Tl2Sn2S3 in C2/c, Ge substituting for Sn, 1 in 8 by HSE06 => calculated largest Eg near the Fermi energy 1.308 eV, calculated energy separation between the highest filled and lowest empty states 1.308 eV
In5N2PAs2 in R3m, (11-20) facet, 3.9-Å-thick slab by r2SCAN+SOC => E_vac − E_CBM 3.79 eV
GaAl5P5As in P3m1, point defect Zn_Al (site 4 of 5), sublattice concentration 1/20 by PBEsol (remark: doubtful) => net magnetic moment of the simulation cell (spin only) 0.323 μ_B, largest atomic spin magnetic moment 0.026 μ_B
Hf3Fe2Cu in P4/mmm, (110) surface, 10.9 Å film by SevenNet-0 (machine-learned potential) => surface formation energy 1.76 J m-2
Pd5Se8 in I-4m2, neutral point defect V_Se (3-fold site), 26 atoms/cell by OFR2 => DOS within ~0.4 eV of EF 0.455 states/eV per atom
In4HgTe3 in P2/c, (110) facet, 11.1-Å-thick slab by HISS (remark: doubtful: it includes the strain energy of another functional's geometry) => surface formation energy 0.25 J m-2
Y4ScSe7 in Cm, neutral point defect V_Y (site 1 of 4), 36 atoms/cell by HSE06 => DOS within ~0.4 eV of EF 0.003 states/eV per atom
Y5Ir4In in P4/mmm, (110) facet, 4.7-Å-thick slab by N12 => workfunction 2.90 eV
Ge3Si5 in P-4m2, neutral point defect V_Si (next to 2 Ge and 2 Si), Ge-rich limit, 32-atom supercell by PET-OMAD-S (machine-learned potential) => E_f 2.90 eV
NbPd2Al3 in P4/mmm, point defect Mn_Nb, sublattice concentration 1/4 by PBEsol => DOS within ~0.4 eV of EF 0.397 states/eV per atom, spin polarisation near the Fermi level -1.26 %, net magnetic moment of the simulation cell (spin only) 2.78 μ_B, largest atomic spin magnetic moment 3.003 μ_B
Mg2GaAl3O8 in R3m by BEEF-vdW => strong-absorption onset (α = 10 μm⁻¹) 5.235 eV, reflectance R at λ = 589 nm 8.252 %, refractive index n (λ = 589 nm) 1.806, Im(ñ) at 589 nm 0.000, refractive index n (λ = 193 nm) 1.983, Im(ñ) at 193 nm 0.272
β-BaV2P4O14, point defect F_O (site 5 of 7), sublattice concentration 1/28 by r2SCAN => substitution energy 0.90 eV
IrGe2 in Fm-3m, (110) facet, 8.4-Å-thick slab by r2SCAN+SOC (remark: doubtful: it includes the strain energy of another functional's geometry) => surface formation energy 1.14 J m-2
CdAt2 in P-3m1, 2D form, N = 2 layers by TPSS => valence band maximum below the vacuum level 5.78 eV
ZrNi2Si2 in I4/mmm, point defect In_Si, sublattice concentration 1/10 by PBEsol => substitution energy 2.56 eV
CoCu3Al in I4mm by PBEsol => cell parameter a 2.662 Å, cell length c 16.56 Å, crystallographic density Dx 7.828 g/cm³, ⟨dNN⟩ 2.490 Å, minimum nearest-neighbour distance 2.455 Å
Zr6SiSb2 in P31m, neutral point defect Si_Sb, 27 atoms/cell by r2SCAN+SOC (remark: doubtful: the average over energy may be far from the value at the Fermi level itself, and can even change the other way) => DOS within ~0.4 eV of EF 0.440 states/eV per atom
TiVN in P4/nmm by AM05 => calculated band gap 0.00 eV
CaO2 in C2/c, (010) surface, 7.1 Å film by r2SCAN => calculated band gap 3.14 eV
RbBeF3 in P212121 by HSEsol => calculated Eg^dir 8.881 eV
Ta5Cu4Ge4 in I4/m, (101) facet, 10.3-Å-thick slab by HSE06 (remark: doubtful: it includes the strain energy of another functional's geometry) => surface formation energy 2.36 J m-2
BaPtZn3 in Cmc21, (110) surface, 8.1 Å film by r2SCAN => surface formation energy 0.72 J m-2
NaMnCl3 in R-3 by HSE12s => largest atomic spin magnetic moment 4.673 μ_B
PbAt2 in R-3m, 2D form, N = 2 layers by TASK => valence band maximum below the vacuum level 6.12 eV